Computed values

PBE0-D3(BJ)/SMD//B3LYP-D4 with no outer waters run on the aqueous conversion of [Co(CH2N5)2(H2O)4] (octahedral, quartet, ligand bound by 2 ring N) to [Co(CH2N5)2(H2O)3] (trigonal bipyramidal, quartet, ligand bound by 2 ring N), balanced by liquid water; ligand, in any protonation state: 5-aminotetrazolate (remark: not checked against measurements) finished: standard Gibbs energy change at 25 °C = 8.2 kJ mol⁻¹